[MACE-MPA-0 (machine-learned potential)] PtPd2Co3Si3 [Amm2]: shear modulus (Hill average) = 70.72 GPa, Young's modulus (Hill average) = 189.3 GPa, Poisson's ratio (Hill average) = 0.339, longitudinal speed of sound in a polycrystal = 5.440 km/s, transverse speed of sound in a polycrystal = 2.688 km/s, elastic Debye temperature = 386.0 K